Co7Ge [Fm-3m]; MACE-MPA-0 (machine-learned potential); G_Hill: 86.16 GPa; polycrystalline Young's modulus (Hill): 225.9 GPa; C11: 265.0 GPa; C12: 166.7 GPa; C44: 125.4 GPa; VRH Poisson's ratio: 0.311
NbTiC₂ [R3m]; SevenNet-0 (machine-learned potential); G_Hill: 113.7 GPa; polycrystalline Young's modulus (Hill): 298.1 GPa; C11: 421.8 GPa; C12: 173.1 GPa; C13: 176.3 GPa; C33: 468.3 GPa
Ca₆SeS₄ [C2/m]; DFT (PBEsol); G_Hill: 34.28 GPa; polycrystalline Young's modulus (Hill): 83.79 GPa; maximum zone-centre phonon frequency ω_max of the modelled cell: 261.2 cm^-1; mixing enthalpy with respect to C2/m Ca₆S₅ and C2/m Ca₆Se₅: 3.805 meV per atom; VRH Poisson's ratio: 0.222; polycrystalline P-wave velocity: 5.925 km s⁻¹
Y₃SbS₂ [Immm]; MACE-MPA-0 (machine-learned potential); G_Hill: 40.87 GPa; polycrystalline Young's modulus (Hill): 103.6 GPa; VRH Poisson's ratio: 0.268; polycrystalline P-wave velocity: 4.979 km s⁻¹; transverse acoustic velocity v_T in polycrystalline form: 2.805 km s⁻¹; Debye temperature from elastic constants: 321.6 K
Ga₂CoFeMn₈ [P1̄]; PET-OMat-S (machine-learned potential); G_Hill: 60.95 GPa; polycrystalline Young's modulus (Hill): 149.3 GPa; maximum zone-centre phonon frequency ω_max of the modelled cell: 286.4 cm^-1; mixing enthalpy with respect to C2/m Mn₄FeGa and C2/m Mn₄CoGa: 0.519 meV per atom; VRH Poisson's ratio: 0.225; polycrystalline P-wave velocity: 4.611 km s⁻¹
AlIrOsTi [F4̄3m]; DFT (PBEsol); G_Hill: 150.6 GPa; polycrystalline Young's modulus (Hill): 379.5 GPa; C11: 461.4 GPa; C12: 164.7 GPa; C44: 152.0 GPa; VRH Poisson's ratio: 0.260
TaNbMo2 [P4/mmm]; PET-OMAD-S (machine-learned potential); G_Hill: 54.88 GPa; polycrystalline Young's modulus (Hill): 151.4 GPa; C11: 319.4 GPa; C12: 152.5 GPa; C13: 152.5 GPa; C33: 320.9 GPa
HfZr₂N [P6₃/mmc]; PET-OMAD-S (machine-learned potential); G_Hill: 57.08 GPa; polycrystalline Young's modulus (Hill): 148.2 GPa; C11: 231.3 GPa; C12: 86.88 GPa; C13: 68.56 GPa; C33: 196.6 GPa
In₇As₄Sb₃ [R3m]; PET-OMat-S+D3(BJ) (machine-learned potential); G_Hill: 19.32 GPa; polycrystalline Young's modulus (Hill): 50.98 GPa; C11: 77.69 GPa; C12: 34.49 GPa; C13: 28.20 GPa; C33: 86.25 GPa
In₄P₃As [P3m1]; DFT (PBEsol); G_Hill: 30.09 GPa; polycrystalline Young's modulus (Hill): 77.94 GPa; C11: 107.2 GPa; C12: 46.86 GPa; C13: 34.80 GPa
AgCu₃K₂Cs₂ [Pmm2]; PET-OMAD-S (machine-learned potential); G_Hill: 4.98 GPa; polycrystalline Young's modulus (Hill): 12.99 GPa; maximum zone-centre phonon frequency ω_max of the modelled cell: 254.5 cm^-1; mixing enthalpy with respect to Pmm2 Cs₄Cu₃Ag and Pmm2 K₄Cu₃Ag: 13.72 meV per atom; VRH Poisson's ratio: 0.305; polycrystalline P-wave velocity: 2.162 km s⁻¹
MgSnTe2 [P3m1]; SevenNet-l3i5 (machine-learned potential); G_Hill: 10.12 GPa; polycrystalline Young's modulus (Hill): 27.32 GPa; C11: 44.64 GPa; C12: 21.90 GPa; C13: 23.54 GPa; C33: 46.89 GPa
AlMoTaTi₃ [I4/mmm]; EAM (force field) (remark: doubtful: it relaxed to a cell whose proportions differ from the given one's by over 8%); G_Hill: 46.30 GPa; polycrystalline Young's modulus (Hill): 123.5 GPa; C11: 207.6 GPa; C12: 64.98 GPa; C13: 110.1 GPa; C33: 137.4 GPa
NbTaTiC₃ [P4mm]; PET-OMat-S (machine-learned potential); G_Hill: 177.3 GPa; polycrystalline Young's modulus (Hill): 440.3 GPa; C11: 514.7 GPa; C12: 209.6 GPa; C13: 131.6 GPa; C33: 579.4 GPa
Al5NPAs3 [Cm]; GFN1-xTB (tight binding); G_Hill: 32.61 GPa; polycrystalline Young's modulus (Hill): 84.64 GPa; maximum zone-centre phonon frequency ω_max of the modelled cell: 479.8 cm^-1; VRH Poisson's ratio: 0.298; Vickers hardness (empirical model): 4.924 GPa; polycrystalline P-wave velocity: 5.684 km s⁻¹
ZrBaAs₂O₈ [C2/m]; DFT (PBEsol); G_Hill: 30.59 GPa; polycrystalline Young's modulus (Hill): 76.07 GPa; VRH Poisson's ratio: 0.243; polycrystalline P-wave velocity: 4.533 km s⁻¹; transverse acoustic velocity v_T in polycrystalline form: 2.640 km s⁻¹